Computed values

At the r2SCAN meta-GGA level, In-site Sn with added F close to the a-HfO₂/a-In₂O₃ interface (d_int = 6.6 Å (in a-In₂O₃, from interface #1)) (remark: one site in one model; a metastable level in HSE06; the glass itself may hold the carrier; the passivant doesn't stay bonded at the defect; includes a wider rearrangement of the stack; the same calculation in HSE06 missed its lab check) shows a thermodynamic transition level ε(+1/0) relative to the valence band maximum of amorphous In₂O₃ of 0.22 eV.